Calculations on Hf2Pt2Co2ZnGa [P-4m2] (at 3 GPa) with vdW-DF2 yield a net moment of 0.3 μB/atom.
With DFT-r2SCAN, we obtain for MgSnSb2O8 [C2/m] a volume of 13 Å³/atom.
With r2SCAN+D3(BJ), we obtain for Sc3SiS2 [Immm] (-1% biaxial strain in the (001) plane) a density of states within about 0.2 eV of the Fermi level of 0.286 states/eV per atom, an energy relative to the unstrained cell of 2.429 meV/atom and a mean in-plane stress, positive in tension of -2.156 GPa.
With DFT-PBEsol, we obtain for InAl5P6 [C222] a hole mass (harmonic mean over directions) of 0.358 m_e.
Calculations on zinc metastannate [R32] with DFT-r2SCAN yield a calculated band gap of 1.9 eV. Experimentally, ZnSnO3 (phase not stated) has a band gap of 3.5 eV (1e+20 carriers per cm³).
With DFT-HSE06, we obtain for Pd5Au [C2/m] a volume of 15 Å³/atom.
With HSEsol, we obtain for Ca5In [C2/m] a volume of 37 Å³/atom.
With rev-vdW-DF2, we obtain for PdO2F2 [P-1] (at 1 GPa) a calculated smallest direct gap of 0.976 eV.